First-principles data

Hg2Zn3S5 (space group R3m) by r2SCAN meta-GGA => mh* (harmonic average over directions) 0.378 mₑ
half-Heusler TaIrGe by AM05 => mh* (harmonic average over directions) 0.647 mₑ
orthorhombic BaSe₃ (space group #41) by LMBJ => mh* (harmonic average over directions) 0.823 mₑ
Hg2SiGeP4 (space group I-4) by DFT-LDA => mh* (harmonic average over directions) 0.152 mₑ
orthorhombic ordered BaS₀.₂Se₀.₈ (space group #71) by OFR2 => mh* (harmonic average over directions) 0.531 mₑ
orthorhombic Cs₂SI₂Cl₂Br₂ (space group #69) by r2SCAN+D3(BJ)-ATM => mh* (harmonic average over directions) 0.341 mₑ
orthorhombic Cs₂Rb₂NaLi₃S₄ (space group #42) by r2SCAN meta-GGA => mh* (harmonic average over directions) 1.254 mₑ
triclinic InPS₂Se₂ (space group #1) by PBEsol+D3 (remark: doubtful) => mh* (harmonic average over directions) 0.755 mₑ
K2Au2ICl3 (space group Cm) by DFT (PBEsol) => mh* (harmonic average over directions) 2.477 mₑ, arithmetic mean of the Voigt and Reuss shear moduli 2.10 GPa, Young's modulus (Voigt–Reuss–Hill average) 5.66 GPa, Γ-point frequency of the computational cell's topmost phonon branch 344.9 cm^-1, VRH Poisson's ratio 0.349, polycrystalline longitudinal sound velocity 1.506 km/s
BeCd3TeSe3 (space group R3m) by r2SCAN meta-GGA => mh* (harmonic average over directions) 0.361 mₑ, Γ-point frequency of the computational cell's topmost phonon branch 406.0 cm^-1, mixing enthalpy with respect to P4̄3m BeCd₃Se₄ and P4̄3m BeCd₃Te₄ 13.99 meV per atom
monoclinic Na₂YBiO₄ (space group #10) by r2SCAN+D3(BJ)-ATM => mh* (harmonic average over directions) 1.046 mₑ
CsNaZn2P2 (space group P-3m1) by vdW-DF3-opt2 => mh* (harmonic average over directions) 0.186 mₑ
AgGaI4 (space group I-4) by r2SCAN meta-GGA (remark: doubtful) => mh* (harmonic average over directions) 1.027 mₑ
monoclinic RbCsTl₂BrCl₃ (space group #6) by DFT (PBEsol) (remark: doubtful) => mh* (harmonic average over directions) 1.143 mₑ
rhombohedral ZnAlAsS (space group #160) by r2SCAN meta-GGA => mh* (harmonic average over directions) 0.305 mₑ
Ca3SeSiC2 (space group Cmmm) by r2SCAN meta-GGA (remark: doubtful) => mh* (harmonic average over directions) 0.741 mₑ